First-principles data

## [Sn(C3H4N2)2(H2O)2]²⁺ in aqueous solution, distorted seesaw, singlet, ligand bound by 2 ring N, protonated at ring N ×2; ligand, in any protonation state: imidazole
ωB97M-V/SMD//B3LYP-D4 with no outer waters results
IAO net charge q(Sn): 1.11 e
mean intrinsic atomic orbital charge per imidazole ligand: 0.31 e
IAO group charge averaged over the water ligands: 0.13 e
max q_IAO(H): 0.431 e